Computed values

Formula, Space group, System, Functional, Calculated HOMO-LUMO energy gap ΔE_HL [eV]
Pb6SeS5, C2/m, "Bi substituting for Pb (site 1 of 2), 16.7% Bi", DFT (LDA), 0.000
trigonal ordered In0.875Ga0.125N, P3m1, "indium-site lead (Pb_In) (site 5 of 7), 14.3% Pb", PBEsol+D3(BJ), 0.000